First-principles data

the gas-phase dissociative ionization e⁻ + WO2Br2 → WO2Br⁺ + Br + 2 e⁻ by B2GP-PLYP-D3(BJ)//ωB97X-D3(BJ) (remark: not checked against measurements) → thermochemical onset at 0 K 13.26 eV
H⁻ + Lu channel in DEA to gaseous LuH by PBE0-D3(BJ)//ωB97X-D3(BJ) (remark: not checked against measurements; includes a large, rough spin-orbit shift; an atom's spin-orbit lowering may be too small) → thermochemical onset at 0 K 2.37 eV
gas-phase dissociative electron attachment e⁻ + IrCp(CO)(py) → IrCp(CO)⁻ + pyridine, py: pyridine by B2GP-PLYP-D3(BJ)//ωB97X-D3(BJ) (remark: not checked against measurements) → thermochemical onset at 0 K 0.32 eV
gas-phase electron–TeH(NCO) collision process yielding the Te(NCO)⁺ fragment ion, a neutral H atom and 2 free electrons by CCSD(T)//ωB97X-D3(BJ) (remark: not checked against measurements) → thermochemical onset at 0 K 11.32 eV
gas-phase EI fragmentation pathway SeO2F + e⁻ → SeOF + O⁺ + 2e⁻ by r²SCAN-D4//ωB97X-D3(BJ) (remark: not checked against measurements) → thermochemical onset at 0 K 16.41 eV
the gas-phase ion-pair formation e⁻ + MoCp2(OH) → MoCp(OH)⁺ + Cp⁻ + e⁻ by B2GP-PLYP-D3(BJ)//ωB97X-D3(BJ) (remark: not checked against measurements) → thermochemical onset at 0 K 7.72 eV
gas-phase dissociative ionization e⁻ + SnMe3(dmae) → SnMe2(dmae)⁺ + CH3 + 2 e⁻, dmae: 2-dimethylaminoethoxo by r²SCAN-D4//ωB97X-D3(BJ) (remark: not checked against measurements) → thermochemical onset at 0 K 7.54 eV
gas-phase dissociative ionization e⁻ + GaMe(NCO) → GaMe⁺ + NCO + 2 e⁻ by ωB97M-V//ωB97X-D3(BJ) (remark: not checked against measurements) → thermochemical onset at 0 K 10.62 eV
the gas-phase dissociative ionization e⁻ + Rh(hfac)(CO) → Rh(hfac)⁺ + CO + 2 e⁻, hfac: hexafluoroacetylacetonato by ωB97M-V//ωB97X-D3(BJ) (remark: not checked against measurements) → thermochemical onset at 0 K 10.02 eV
gas-phase electron–ScHCl2 collision process yielding the ScCl2⁺ fragment ion, a neutral H atom and 2 free electrons by r²SCAN-D4//ωB97X-D3(BJ) (remark: not checked against measurements) → thermochemical onset at 0 K 9.91 eV
the gas-phase ion-pair formation e⁻ + TeI2 → TeI⁺ + I⁻ + e⁻ by CCSD(T)//ωB97X-D3(BJ) (remark: not checked against measurements) → thermochemical onset at 0 K 6.90 eV
the gas-phase dissociative electron attachment e⁻ + Ir(EtCp)(C2H4) → Ir(EtCp)⁻ + C2H4 by ωB97M-V//ωB97X-D3(BJ) (remark: not checked against measurements) → thermochemical onset at 0 K 1.88 eV
gas-phase dissociative ionization e⁻ + PH2(NEtMe) → PH2 + NEtMe⁺ (rearranged) + 2 e⁻ by B2GP-PLYP-D3(BJ)//ωB97X-D3(BJ) (remark: not checked against measurements) → thermochemical onset at 0 K 7.90 eV
gas-phase dissociative ionization e⁻ + BCl(NMe3) → B(NMe3)⁺ + Cl + 2 e⁻ by CCSD(T)//ωB97X-D3(BJ) (remark: not checked against measurements) → thermochemical onset at 0 K 9.95 eV
the gas-phase ion-pair formation e⁻ + HfCp(OH) → Hf(OH)⁺ + Cp⁻ + e⁻ by B2GP-PLYP-D3(BJ)//ωB97X-D3(BJ) (remark: not checked against measurements) → thermochemical onset at 0 K 9.02 eV
gas-phase dissociative ionization e⁻ + GaCl2(NMe3) → GaCl2 + NMe3⁺ + 2 e⁻ by B2GP-PLYP-D3(BJ)//ωB97X-D3(BJ) (remark: not checked against measurements) → thermochemical onset at 0 K 9.00 eV
dissociation of an isolated GeF(NH2)2 molecule into Ge(NH2)2 and F⁻ upon capture of a free electron by r²SCAN-D4//ωB97X-D3(BJ) (remark: not checked against measurements) → thermochemical onset at 0 K 0.15 eV
cleavage of the SnH3–vinyl bond upon electron attachment to the isolated molecule to give SnH3 and the C2H3⁻ anion by CCSD(T)//ωB97X-D3(BJ) (remark: not checked against measurements) → thermochemical onset at 0 K 2.58 eV
the gas-phase dissociative electron attachment e⁻ + MgHEt → MgEt + H⁻ by B2GP-PLYP-D3(BJ)//ωB97X-D3(BJ) (remark: not checked against measurements) → thermochemical onset at 0 K 2.30 eV
dissociation of an isolated POF2 molecule into PF2 and O⁻ upon capture of a free electron by r²SCAN-D4//ωB97X-D3(BJ) (remark: not checked against measurements) → thermochemical onset at 0 K 3.83 eV
the gas-phase dissociative ionization e⁻ + MnO2 → MnO + O⁺ + 2 e⁻ by ωB97M-V//ωB97X-D3(BJ) (remark: not checked against measurements) → thermochemical onset at 0 K 17.65 eV
gas-phase dissociative electron attachment e⁻ + MoO2(OiPr) → MoO(OiPr) + O⁻ by r²SCAN-D4//ωB97X-D3(BJ) (remark: not checked against measurements) → thermochemical onset at 0 K 5.09 eV
gas-phase dissociative electron attachment e⁻ + AlH3(NEtMe2) → AlH2(NEtMe2) + H⁻ by B2GP-PLYP-D3(BJ)//ωB97X-D3(BJ) (remark: not checked against measurements) → thermochemical onset at 0 K 3.18 eV
gas-phase dissociative electron attachment e⁻ + NEtMe2 → CH2NMe2 + CH3⁻, parent molecule: ethyldimethylamine by ωB97M-V//ωB97X-D3(BJ) (remark: not checked against measurements) → thermochemical onset at 0 K 3.34 eV
gas-phase ion-pair dissociation e⁻ + GeF2(NH2)2 → GeF(NH2)2⁺ + F⁻ + e⁻ by r²SCAN-D4//ωB97X-D3(BJ) (remark: not checked against measurements) → thermochemical onset at 0 K 9.37 eV
dissociation of an isolated InBr2 molecule into InBr and Br⁻ upon capture of a free electron by B2GP-PLYP-D3(BJ)//ωB97X-D3(BJ) (remark: not checked against measurements) → thermochemical onset at 0 K -1.85 eV
the gas-phase dissociative electron attachment e⁻ + NbO(OH)2 → Nb(OH)2⁻ + O by CCSD(T)//ωB97X-D3(BJ) (remark: not checked against measurements; some of this molecule's thresholds have a large triples correction; spin-contaminated) → thermochemical onset at 0 K 6.88 eV
gas-phase dissociative ionization e⁻ + Mg(tBu)Cl → MgCl⁺ + tBu + 2 e⁻ by B2GP-PLYP-D3(BJ)//ωB97X-D3(BJ) (remark: not checked against measurements) → thermochemical onset at 0 K 9.76 eV
the gas-phase dissociative ionization e⁻ + SeH(NMe2) → SeH + NMe2⁺ + 2 e⁻ by B2GP-PLYP-D3(BJ)//ωB97X-D3(BJ) (remark: not checked against measurements; a ground state's spin is unsure; the ion is taken intact, though it has a lower isomer) → thermochemical onset at 0 K 10.81 eV
the gas-phase dissociative electron attachment e⁻ + EtCOMe → CH3CHC(O)CH3 + H⁻, parent molecule: 2-butanone by B2GP-PLYP-D3(BJ)//ωB97X-D3(BJ) (remark: not checked against measurements) → thermochemical onset at 0 K 3.27 eV
gas-phase dissociative ionization e⁻ + NHiPr → (CH3)2CNH + H⁺ + 2 e⁻, parent molecule: isopropylaminyl radical by ωB97M-V//ωB97X-D3(BJ) (remark: not checked against measurements) → thermochemical onset at 0 K 14.42 eV
gas-phase dissociative electron attachment e⁻ + ScCl2(OiPr) → ScCl2⁻ + OiPr by ωB97M-V//ωB97X-D3(BJ) (remark: not checked against measurements) → thermochemical onset at 0 K 3.50 eV